DFT results

Crystal & Symmetry & Case & Method & Remark & Result \\
\hline
rhombohedral Pd$_{2}$AuLa & R3m, No. 160 & - & PBEsol+DMFT & - & largest screened d-shell local moment in the paramagnetic phase 0.019 Bohr magnetons; largest instantaneous d-shell moment m$_{inst}$ 0.675 Bohr magnetons; quasiparticle mass renormalization 1.019 \\
tetragonal PtMn$_{2}$Ge & P4/mmm, No. 123 & -2.4% uniaxial deformation along [100] & HSE06 & - & mean atomic volume 16 Å³/atom \\
tetragonal Cu$_{4}$Pt$_{2}$Ba & I4/mmm, No. 139 & - & PBEsol & - & ΔE$_{f}$ -0.2 eV per atom \\
Cs2SiAsP & Ima2 & - & r²SCAN & - & average distance d$_{avg}$ from As to the 2 nearest atoms 2.389 Å \\
CsCuSe & Cmcm & +1.2% uniaxial strain along [100] & HSE06 & - & calculated VBM–CBM gap 2.8 eV \\
tetragonal NiV & P4/mmm, No. 123 & - & PET-OMat-S (machine-learned potential) & - & stiffness matrix element C44 124.1 GPa; Hill-averaged Poisson ratio 0.304; longitudinal wave velocity of the polycrystalline aggregate 6.347 km/s; isotropic aggregate V$_{S}$ 3.365 km/s; Debye temperature Θ$_{D}$ from the average sound velocity 491.0 K \\
rhombohedral Zn$_{4}$CdSe$_{4}$Te & R3m, No. 160 & +1.6% (11$\bar{2}$0) biaxial strain & Stillinger-Weber (force field) & - & lowest zone-centre optic mode frequency (negative when imaginary) 37.87 cm-1 \\
W3MoC4 & P-6m2 & - & PBEsol & without LO-TO splitting & highest Γ-point phonon frequency 752 cm-1 \\
rhombohedral Ga$_{2}$AsSb & R$\bar{3}$m, No. 166 & - & SOGGA11 & - & mean atomic volume 21 Å³/atom \\
trigonal CaSbAsO$_{6}$ & P312, No. 149 & - & r²SCAN & without LO-TO splitting & highest Γ-point phonon frequency 709 cm-1 \\
orthorhombic Ni$_{2}$TiLa & Amm2, No. 38 & constrained to the LaScNi$_{2}$ lattice & PBEsol+DMFT & - & largest screened d-shell local moment in the paramagnetic phase 0.295 Bohr magnetons; largest instantaneous d-shell moment m$_{inst}$ 1.660 Bohr magnetons; quasiparticle mass renormalization 1.264 \\
tetragonal AlAgZr$_{2}$ & P4/mmm, No. 123 & +1.5% uniaxial deformation along [110] & MS-B86bl & - & avg. Fermi velocity v$_{F}$ 3.587 10⁵ m/s; strain energy 1.232 meV per atom; applied uniaxial stress (σ > 0 for tension) 1.611 GPa \\
rhombohedral Ge$_{7}$Si$_{3}$ & R3m, No. 160 & - & optB86b-vdW & - & ΔE$_{f}$ 0.0 eV per atom \\
monoclinic NiZnK$_{4}$Se$_{4}$ & C2/m, No. 12 & - & r²SCAN & - & electron effective mass m* 0.80 m0 \\
monoclinic SbS$_{2}$ & C2/m, No. 12 & - & rVV10 & - & highest zone-center phonon frequency of the computed cell 438.1 cm-1 \\
MgCd3S3Se & P3m1 & -2.4% biaxial strain in the (0001) plane & r²SCAN & - & calculated VBM–CBM gap 1.4 eV \\